First-principles data

At the rVV10 level, Bi-site Ge (6-fold site) in Bi2Se2ClI in P3m1, No. 156 (1 out of 8) (remark: doubtful: the moment doesn't fit the electron count, so bands are partly filled on this k-mesh) shows a calculated maximum bandgap in the neighbourhood of the Fermi energy of 0.848 eV and a calculated HOMO-LUMO gap of 0.000 eV.
At the r2SCAN+D3(BJ) level, V substituting for Hf in HfS3 in P21/m (1 in 8) shows a calculated maximum bandgap in the neighbourhood of the Fermi energy of 1.282 eV and a calculated HOMO-LUMO gap of 1.282 eV. Measurements on undoped HfS3 (ZrSe3 type, P21/m) find an optical gap of 2.8 eV (optical absorption).
According to HSE06 hybrid DFT, ZnGa2Se4 in P-42m has a calculated maximum bandgap in the neighbourhood of the Fermi energy of 2.149 eV and a calculated HOMO-LUMO gap of 2.149 eV. When ZnGa2Se4 (phase not stated) is measured, the band gap is 2.2 eV (298 K, approximate value).
According to HISS, Cs4Re6Se13 in C2/c, No. 15 has a calculated maximum bandgap in the neighbourhood of the Fermi energy of 2.227 eV and a calculated HOMO-LUMO gap of 2.227 eV.
According to HSE06 hybrid DFT, Ca-site vanadium in K2NiF4-type Ca2SiO4 (1 out of 10) has a calculated maximum bandgap in the neighbourhood of the Fermi energy of 4.255 eV, a calculated HOMO-LUMO gap of 4.255 eV, a total magnetization of the cell of 3 μ_B and a highest spin magnetic moment among all atomic sites of 2.685 μ_B.
At the DD-RSH-CAM level, CsCuC2 in P4_2/mmc, No. 131 shows a calculated maximum bandgap in the neighbourhood of the Fermi energy of 4.331 eV and a calculated HOMO-LUMO gap of 4.331 eV.
At the HSE06 hybrid DFT level, the neutral Cl self-interstitial in CsLiTeCl6 in P312, No. 149 (27-site supercell) (remark: doubtful: the run may have ended in a false, metastable or unconverged electronic or spin state) shows a calculated maximum bandgap in the neighbourhood of the Fermi energy of 2.765 eV, a calculated HOMO-LUMO gap of 0.000 eV, a total magnetization of the cell of 0.000 μ_B and a highest spin magnetic moment among all atomic sites of 0.000 μ_B.
According to DD-r2SCANH, Y2Se3 in C2/m, No. 12 has a calculated maximum bandgap in the neighbourhood of the Fermi energy of 2.481 eV and a calculated HOMO-LUMO gap of 2.481 eV.
At the HSE06 hybrid DFT level, Cu2ZnGeS2Te2 in C2, No. 5 shows a calculated maximum bandgap in the neighbourhood of the Fermi energy of 1.049 eV and a calculated HOMO-LUMO gap of 1.049 eV.
According to HSE06 hybrid DFT, InGaAl5P7 in R3m, No. 160 has a calculated maximum bandgap in the neighbourhood of the Fermi energy of 1.786 eV and a calculated HOMO-LUMO gap of 1.786 eV.
At the optB88-vdW level, Sr2HFCl2 in P-4m2, No. 115 shows a calculated maximum bandgap in the neighbourhood of the Fermi energy of 4.691 eV and a calculated HOMO-LUMO gap of 4.691 eV.
According to GFN1-xTB (tight binding), a neutral vacant S site (site 6 of 9) in a sheet of W2Mo3S9Se (30-site supercell) has a calculated maximum bandgap in the neighbourhood of the Fermi energy of 1.007 eV and a calculated HOMO-LUMO gap of 1.007 eV.
According to RS-DDH, Zn-site Bi in ZnBF5 in C2/c, No. 15 (1 out of 4) (remark: doubtful) has a calculated maximum bandgap in the neighbourhood of the Fermi energy of 5.362 eV.
At the r2SCAN+D3(BJ) level, a neutral vacant Y site in YScGa2N4 in P2/m, No. 10 (32-site supercell) shows a calculated maximum bandgap in the neighbourhood of the Fermi energy of 1.714 eV and a calculated HOMO-LUMO gap of 0.000 eV.
According to DD-RSH-CAM, Pt substituting for Si (site 1 of 2) in SiO2 in P-1 (1 in 12) (remark: doubtful) has a calculated maximum bandgap in the neighbourhood of the Fermi energy of 4.994 eV. In experiments on undoped SiO2 (amorphous, fused silica), the band gap is 9.0 eV (298 K).
According to r2SCAN0, Mg2ZrTiN4 in P2/m, No. 10 has a calculated maximum bandgap in the neighbourhood of the Fermi energy of 2.511 eV and a calculated HOMO-LUMO gap of 2.511 eV.
According to N12-SX, Ti-site Cu (site 1 of 2) in 6H-BaTiO3 (1 out of 6) (remark: doubtful) has a calculated maximum bandgap in the neighbourhood of the Fermi energy of 1.762 eV. When undoped BaTiO3 (P4mm) is measured, the band gap is 3.4 eV.
According to RS-DDH, Zr-site Pt in BaZrO3 in I4/mcm, No. 140 (1 out of 8) has a calculated maximum bandgap in the neighbourhood of the Fermi energy of 4.296 eV and a calculated HOMO-LUMO gap of 4.296 eV. As measured, undoped BaZrO3 (cubic perovskite, Pm-3m) has a band gap of 5.3 eV.
At the GGA-PBEsol level, Ta-site W in Ba2AlTaO6 in Fm-3m, No. 225 (1 out of 4) shows a calculated maximum bandgap in the neighbourhood of the Fermi energy of 2.915 eV and a calculated HOMO-LUMO gap of 0.000 eV.
At the HSE06 hybrid DFT level, InGaAl2Sb4 in I-4, No. 82 (remark: doubtful: the step to a band edge, which was taken from another method's bands, may not hold here) shows a calculated maximum bandgap in the neighbourhood of the Fermi energy of 1.289 eV and a calculated HOMO-LUMO gap of 1.289 eV.
According to DD-r2SCANH, Al-site Mo in chalcopyrite CuAlS2 in I-42d, No. 122 (1 out of 8) has a calculated maximum bandgap in the neighbourhood of the Fermi energy of 1.712 eV, a calculated HOMO-LUMO gap of 1.712 eV, a total magnetization of the cell of 1 μ_B and a highest spin magnetic moment among all atomic sites of 0.698 μ_B. As measured, undoped CuAlS2 (chalcopyrite, I-42d) has a band gap of 3.5 eV (direct).
According to TASK, In2Ga3PAs4 in Cm has a calculated maximum bandgap in the neighbourhood of the Fermi energy of 1.178 eV and a calculated HOMO-LUMO gap of 1.178 eV.
According to DD-RSH-CAM+SOC, As-site Sb in Li3YAs2 in C2/m, No. 12 (1 out of 8) has a calculated maximum bandgap in the neighbourhood of the Fermi energy of 0.463 eV and a calculated HOMO-LUMO gap of 0.463 eV.
At the HSE06 hybrid DFT level, In substituting for Sn (site 1 of 2) in Sn2GeSi11 in Cm (1 in 6) shows a calculated maximum bandgap in the neighbourhood of the Fermi energy of 0.214 eV and a calculated HOMO-LUMO gap of 0.000 eV.